Simulation summary

* polar orthorhombic (Pca21) ZrO2 with Sc on 12.5% of the cation sites and W on 6.25% of the cation sites, stress-free, one quasi-random Zr26Sc4W2O64 cell, uniform polarization reversal with the polar and spacer layers swapping roles: r2SCAN meta-GGA (remark: not checked against measurements; another path to the same state is lower) ferroelectric switching energy barrier 38.7 meV per formula unit
* wurtzite AlN with Ca on 8.33% of the cation sites and Zr on 8.33% of the cation sites, (0001) film at -1% biaxial strain, one quasi-random Al40Ca4Zr4N48 cell, uniform polarization reversal through the layered hexagonal structure: HSE06 on r2SCAN+rVV10 geometries (remark: not checked against measurements) ferroelectric switching energy barrier 426.7 meV per formula unit
* polar orthorhombic (Pca21) HfO2 with Al on 12.5% of the cation sites and compensating vacancies on 3.12% of the O sites, (111) film at -2% biaxial strain, one quasi-random Hf28Al4O62 cell, uniform polarization reversal with the polar and spacer layers swapping roles: DFT-LDA (remark: not checked against measurements; a more distorted form of the stress-free polar phase is lower; probably an upper bound) ferroelectric switching energy barrier 13.4 meV per formula unit
* polar orthorhombic ZrO₂ with Ti substituting for 12.5% of the cations, Zr₂₈Ti₄O₆₄ SQS (one configuration), (111) film strained biaxially by 0%, collective polarization reversal, anions crossing the cation planes, Pbcm-mediated: r2SCAN meta-GGA (remark: not checked against measurements) ferroelectric switching energy barrier 121.8 meV per formula unit, ΔE(reversed − initial), same dopant site occupancy 0.4 meV per formula unit, Ps along c (ΔP/2) 76.7 μC cm⁻²
* polar orthorhombic HfO₂ with Sn substituting for 6.25% of the cations, (001) film biaxially strained by +2%, one Hf₃₀Sn₂O₆₄ SQS, P reversal in 32 f.u., lowest path found, path unconstrained: HSE06 on r2SCAN+rVV10 geometries (remark: not checked against measurements; the path passes a structure below both polar states; its saddle is one of uniform reversal) ferroelectric switching energy barrier 3.4 meV per formula unit
* polar orthorhombic HfO₂ (space group 29) with cation-site Gd at 6.25% and compensating O vacancies on 1.56% of the O sublattice, (001) film biaxially strained by -2%, one Hf₃₀Gd₂O₆₃ SQS, P reversal in 32 f.u., lowest path found, path unconstrained: DFT-LDA (remark: not checked against measurements; the path passes a structure below both polar states) ferroelectric switching energy barrier 31.1 meV per formula unit
* polar orthorhombic Hf₀.₅Zr₀.₅O₂ (space group 29) with cation-site Sr at 3.12% and compensating O vacancies on 1.56% of the O sublattice, (001) film biaxially strained by +1%, one Zr₁₆Hf₁₅SrO₆₃ SQS, P reversal in 32 f.u., lowest path found, path unconstrained: GGA-PBEsol (remark: not checked against measurements) ferroelectric switching energy barrier 26.3 meV per formula unit
* wurtzite AlN with Hf on 6.25% of the cation sites and compensating vacancies on 2.08% of the cation sites, (0001) film at +3% biaxial strain, one quasi-random Al44Hf3N48 cell, lowest unconstrained path found for polarization reversal in 48 formula units: r2SCAN meta-GGA (remark: not checked against measurements) ferroelectric switching energy barrier 64.4 meV per formula unit
* In-Y co-doped wurtzite AlN with 12.5% In and 12.5% Y on the cation sites, stress-free, single Al₃₆In₆Y₆N₄₈ special quasirandom structure, collective polarization reversal through the hexagonal-BN-like intermediate: HSE06 on r2SCAN+rVV10 geometries (remark: not checked against measurements) ferroelectric switching energy barrier 252.5 meV per formula unit
* wurtzite ZnO with 25% Cd on the cation sublattice, (0001) epitaxial film, biaxial strain of +2%, alloy modelled by one Zn₃₆Cd₁₂O₄₈ SQS, spatially uniform P reversal passing through hexagonal BN-like layers: r2SCAN meta-GGA (remark: not checked against measurements) ferroelectric switching energy barrier 140.7 meV per formula unit, ΔE(reversed − initial), same dopant site occupancy 0.8 meV per formula unit, Ps along c (ΔP/2) 69.5 μC cm⁻²
* polar orthorhombic HfO₂ (space group 29) with cation-site Sc at 12.5% and compensating O vacancies on 3.12% of the O sublattice, ε = 0% (biaxial), (111) film, Hf₂₈Sc₄O₆₂ SQS supercell, uniform P reversal, spacer and polar layers trading places: GGA-PBEsol (remark: not checked against measurements) ferroelectric switching energy barrier 60.0 meV per formula unit, ΔE(reversed − initial), same dopant site occupancy 28.7 meV per formula unit, Ps along c (ΔP/2) 45.3 μC cm⁻²
* wurtzite GaN with 33.3% Gd on the cation sublattice, (0001) film biaxially strained by -2%, one Ga₃₂Gd₁₆N₄₈ SQS, P reversal in 48 f.u., lowest path found, path unconstrained: r2SCAN meta-GGA (remark: not checked against measurements) ferroelectric switching energy barrier 41.1 meV per formula unit
* wurtzite AlN with 33.3% Y on the cation sublattice, (0001) film biaxially strained by -3%, one Al₃₂Y₁₆N₄₈ SQS, P reversal in 48 f.u., lowest path found, path unconstrained: r2SCAN meta-GGA (remark: not checked against measurements; the path passes a structure below both polar states) ferroelectric switching energy barrier 14.1 meV per formula unit
* polar orthorhombic ZrO₂ (space group 29) with cation-site La at 6.25% and compensating O vacancies on 1.56% of the O sublattice, (111) film biaxially strained by -2%, one Zr₃₀La₂O₆₃ SQS, P reversal in 32 f.u., lowest path found, path unconstrained: DFT-LDA (remark: not checked against measurements) ferroelectric switching energy barrier 28.9 meV per formula unit
* polar orthorhombic (Pca21) Hf₀.₅Zr₀.₅O₂ with La on 6.25% of the cation sites and Ta on 6.25% of the cation sites, (001) film biaxially strained by +2%, one Hf₁₄Zr₁₄La₂Ta₂O₆₄ SQS, P reversal in 32 f.u., lowest path found, path unconstrained: r2SCAN+rVV10 (remark: not checked against measurements; the path passes a structure below both polar states; its saddle is one of uniform reversal) ferroelectric switching energy barrier 8.5 meV per formula unit
* polar orthorhombic (Pca21) HfO₂ with Y on 6.25% of the cation sites and Mo on 3.12% of the cation sites, zero stress, one Hf₂₉Y₂MoO₆₄ SQS supercell, coherent switching, oxygen moving across the cation planes, Pbcm pathway: r2SCAN+rVV10 (remark: not checked against measurements) ferroelectric switching energy barrier 159.5 meV per formula unit, ΔE(reversed − initial), same dopant site occupancy 1.7 meV per formula unit, Ps along c (ΔP/2) 67.9 μC cm⁻²
* polar orthorhombic Hf₀.₂₅Zr₀.₇₅O₂ (space group 29) with cation-site Sr at 3.12% and compensating O vacancies on 1.56% of the O sublattice, fully relaxed at zero stress, one Zr₂₄Hf₇SrO₆₃ special quasirandom structure, uniform switching path that exchanges the polar and spacer layers: r2SCAN+rVV10 (remark: not checked against measurements) ferroelectric switching energy barrier 51.0 meV per formula unit, ΔE(reversed − initial), same dopant site occupancy 20.1 meV per formula unit, Ps along c (ΔP/2) 48.9 μC cm⁻²
* Mg-Zr co-doped wurtzite AlN with 8.33% Mg and 8.33% Zr on the cation sites, (0001) film biaxially strained by -2%, one Al₄₀Mg₄Zr₄N₄₈ SQS, P reversal in 48 f.u., lowest path found, path unconstrained: DFT-LDA (remark: not checked against measurements) ferroelectric switching energy barrier 92.1 meV per formula unit
* polar orthorhombic HfO₂ (space group 29) with cation-site Er at 6.25% and compensating O vacancies on 1.56% of the O sublattice, biaxially strained (0%) (111) film, single Hf₃₀Er₂O₆₃ SQS, coherent polarization reversal through the tetragonal structure: r2SCAN+rVV10 (remark: not checked against measurements) ferroelectric switching energy barrier 68.7 meV per formula unit, ΔE(reversed − initial), same dopant site occupancy 15.8 meV per formula unit, Ps along c (ΔP/2) 49.4 μC cm⁻², out-of-plane Ps 28.7 μC cm⁻²
* polar orthorhombic (Pca21) Hf0.75Zr0.25O2 with Y on 12.5% of the cation sites and compensating vacancies on 3.12% of the O sites, stress-free, one quasi-random Hf21Zr7Y4O62 cell, uniform polarization reversal with oxygen crossing the cation planes, through Pbcm: r2SCAN meta-GGA (remark: not checked against measurements) ferroelectric switching energy barrier 182.8 meV per formula unit, ΔE(reversed − initial), same dopant site occupancy 20.8 meV per formula unit, Ps along c (ΔP/2) 70.6 μC cm⁻²
* wurtzite GaN with Mg on 4.17% of the cation sites and Sn on 4.17% of the cation sites, stress-free, one quasi-random Ga44Mg2Sn2N48 cell, lowest unconstrained path found for polarization reversal in 48 formula units: r2SCAN meta-GGA (remark: not checked against measurements) ferroelectric switching energy barrier 107.6 meV per formula unit
* polar orthorhombic (Pca21) HfO₂ with Ca on 6.25% of the cation sites and Nb on 12.5% of the cation sites, zero pressure, single Hf₂₆Nb₄Ca₂O₆₄ SQS realization, uniform (no nucleation or domain walls) switching through the tetragonal phase: HSE06 on r2SCAN+rVV10 geometries (remark: not checked against measurements; the tetragonal structure is distorted) ferroelectric switching energy barrier 52.8 meV per formula unit
* wurtzite AlN with Mg on 8.33% of the cation sites and Ge on 8.33% of the cation sites, stress-free, one quasi-random Al40Mg4Ge4N48 cell, lowest unconstrained path found for polarization reversal in 48 formula units: r2SCAN+rVV10 (remark: not checked against measurements) ferroelectric switching energy barrier 88.4 meV per formula unit
* polar orthorhombic Hf₀.₂₅Zr₀.₇₅O₂ (space group 29) with cation-site Mg at 3.12% and compensating O vacancies on 1.56% of the O sublattice, zero pressure, single Zr₂₄Hf₇MgO₆₃ SQS realization, uniform (no nucleation or domain walls) switching through the tetragonal phase: r2SCAN meta-GGA (remark: not checked against measurements) ferroelectric switching energy barrier 37.9 meV per formula unit, ΔE(reversed − initial), same dopant site occupancy 9.7 meV per formula unit, Ps along c (ΔP/2) 47.5 μC cm⁻²